First-principles data

r²SCAN+rVV10 run on Cs3Tl3SrBr8 (R-3m) finished: hole mass (in the ab plane) = 1.5 m_e, hole mass (along c) = 2.9 m_e
r²SCAN+rVV10 run on DyTeI (Pmmn) finished: hole mass (along a) = 0.26 m_e, hole mass (along b) = 0.56 m_e, hole mass (along c) = 39 m_e
r2SCAN run on K2(H6TeO6)(SeO4) (C2/c) finished: hole mass (at 6° from a) = 14 m_e, hole mass (at 6° from the normal to the ab plane) = 22 m_e, hole mass (along b) = 32 m_e
r2SCAN run on K2Pt(IO3)6 (R-3) finished: hole mass (in the ab plane) = 6.3 m_e, hole mass (along c) = 7.1 m_e
r²SCAN+rVV10 run on KTlSe3 (Cmc21) finished: hole mass (along c) = 0.67 m_e, hole mass (along a) = 0.78 m_e, hole mass (along b) = 1.0 m_e
r²SCAN+rVV10 run on AsO2 (P21/m) finished: hole mass (along b) = 0.36 m_e, hole mass (at 17° from c) = 2.3 m_e, hole mass (at 17° from the normal to the bc plane) = 6.7 m_e
r2SCAN run on BaCo2P2 (P3221) finished: hole mass (in the ab plane) = 1.8 m_e, hole mass (along c) = 0.73 m_e
r2SCAN run on Cs6PbF8 (R-3) finished: hole mass (in the ab plane) = 25 m_e